- CaCd2P2 [P-3m1]: PBEsol shear modulus (Hill average) 37.96 GPa, Young's modulus (Hill average) 95.02 GPa, elastic constant C11 127.8 GPa, elastic constant C12 44.21 GPa, elastic constant C13 34.41 GPa
- L1₂-ordered AgPt3: PBEsol density 18.84 g/cm³, mean distance to the nearest neighbour 2.785 Å, lattice constant a 3.939 Å, mean distance from Pt to its 12 nearest neighbours 2.785 Å, mean distance from Ag to its 12 nearest neighbours 2.785 Å [experiment: a = 3.88 Å (γ, L1_2 (AuCu3 type), composition approximate)]
- zinc-blende ZnS [F-43m], (001) in-plane biaxial strain of -3%, no out-of-plane cell relaxation: PBEsol calculated smallest direct gap 2.317 eV [experiment: unstrained ZnS (cubic, F-43m): band gap = 3.68 eV (298 K)]
- antifluorite Li2Se: GLLB-SC hole mass (harmonic mean over directions) 0.668 m_e